* Sr2FeReO6 [I4/m], (100) surface, 5.5 Å film: PET-OMat-S (machine-learned potential) surface energy 0.75 J/m2
* orthorhombic Cs2ZrO3 [Cmcm, no. 63], Sc substitutional on Zr, 1 in 6: PET-OMat-S+D3(BJ) (machine-learned potential) energy of substitution 2.11 eV
* orthorhombic Ti2Si3 [Fmmm, no. 69], Zr substitutional on Ti (11-fold site), 1 in 12: r2SCAN lattice constant a 6.916 Å, cell length b 7.107 Å, lattice constant c 12.06 Å, ⟨dNN⟩ (dopant site, 11-fold coordination) 2.847 Å, atomic volume change ΔΩ/Ω0 1.252 %
* Hf2Ni3Cu4 [C2/m]: PBEsol (remark: without LO-TO splitting) highest Γ-point phonon frequency 385 1/cm
* cubic ScZrGa4 [F-43m, no. 216], W substitutional on Zr, 1 in 4: HSE06 energy of substitution 2.77 eV
* tetragonal FeCoPtNi [I-4m2, no. 119], (100) surface plane, 5.5 Å film: r2SCAN average nearest-neighbor distance 2.507 Å, vertical distance between the film's topmost and bottommost nuclei 3.711 Å, minimum distance between any two atoms 2.471 Å
* cubic Laves phase TaCo2, Ir substitutional on Co, 1 in 16: r2SCAN energy of substitution -0.68 eV
* Cs2Fe2TeI7 [P1], close pair: r2SCANh (remark: not the ground state; doubtful: it includes the strain energy of another functional's geometry) E_int of the pair (< 0 for attraction) -1.437 eV
* MgHf2Ni2, (100) film, about 7 Å thick (on the ordered crystal's own axes), with Sc for the outermost Hf: HSE06 work function φ 3.57 eV
* gamma2-Mn5Al8 [R3m, no. 160]: HSEsol density of states within about 0.4 eV of the Fermi energy 0.386 states/eV per atom, DOS spin polarization near EF -22.99 %, largest single-site spin moment (m_max) 3.760 μB
* monoclinic K2AuAgO4 [Pm, no. 6], Hg substitutional on Ag, 1 in 4: HSE06 (remark: doubtful: two programs disagree under PBEsol) energy of substitution 0.15 eV
* cubic Li2O [Fm-3m, no. 225], Pd substitutional on Li, 1 in 32: PBEsol+U total spin moment per cell 1 μB, largest single-site spin moment (m_max) 0.608 μB
* Cu8In [I4/mmm]: LDA density of states within about 0.4 eV of the Fermi energy 0.309 states/eV per atom
* monoclinic Rh2ZnB [P21/m, no. 11], neutral Zn vacancy, 32-atom cell: PBEsol density of states within about 0.4 eV of the Fermi energy 0.443 states/eV per atom
* monoclinic Zr6C5O [C2/m, no. 12], (010) surface plane, 4.9 Å film: HSE06 work function φ 3.42 eV
* monoclinic Rb2Te5 [C2/m, no. 12]: PET-MAD-S 1.6 (machine-learned potential) volume 40.0 Å³ per atom